Computed values

rhombohedral Bi2(SO4)3 (R-3) by r2SCAN => net moment 0.00 μB per atom
tetragonal SmTc2Si2(1 1 2) surface (I4/mmm) by r2SCAN => work function 4.19 eV